Computed values

With r2SCAN+rVV10, we obtain for C₁₂Ca (No. 191) a magnetization M of 0.00 μB per atom.
With r2SCAN+rVV10, we obtain for Se₃Sn₄Te (No. 31) a magnetization M of 0.00 μB per atom.
Calculations on KMoO₆V (No. 62) with HSE06 hybrid DFT yield a magnetization M of 0.00 μB per atom.
With r2SCAN+rVV10, we obtain for Fe3CoGa (Cm) a magnetization M of 1.90 μB per atom.
With HSE06 hybrid DFT, we obtain for BaMg₂P₂ (No. 164) a magnetization M of 0.00 μB per atom.
With r2SCAN meta-GGA, we obtain for NiPSn (No. 61) a magnetization M of 0.00 μB per atom.
Calculations on Ag₃₂Y₃₁Zr (No. 229) with r2SCAN meta-GGA yield a magnetization M of 0.00 μB per atom.
With r2SCAN+U, we obtain for Fe₃Nd₃O₁₂Sc₂ (No. 230) (remark: 4f moments left out) a magnetization M of 0.00 μB per atom.
With r2SCANh, we obtain for tetragonal spinel Mn₂O₄Ti a magnetization M of 0.00 μB per atom. Measurements on Mn2O4Ti (spinel, Fd-3m) find a saturation moment per atom of 0.071 μB (4.2 K, saturation).
Calculations on Tc2Al (I4/mmm) with r2SCAN meta-GGA yield a magnetization M of 0.00 μB per atom.
Calculations on Bi₁₂In₃MnO₂₈ (No. 1) with r2SCAN meta-GGA (remark: the magnetic order is undecided) yield a magnetization M of 0.05 μB per atom.
Calculations on C₂CoNd (No. 9) with r2SCAN meta-GGA (remark: 4f moments left out; the magnetic order is undecided) yield a magnetization M of 0.00 μB per atom.
Calculations on Ni6Al2B (Fm-3m) with r2SCAN+rVV10 yield a magnetization M of 0.00 μB per atom.
With r2SCAN meta-GGA, we obtain for Bi7ScV24O72 (C2) a magnetization M of 0.00 μB per atom.
Calculations on Ag₂CdGeS₄ (No. 7) with r2SCAN+rVV10 yield a magnetization M of 0.00 μB per atom.
Calculations on As₂Ba₃ (No. 62) with r2SCAN+rVV10 yield a magnetization M of 0.00 μB per atom.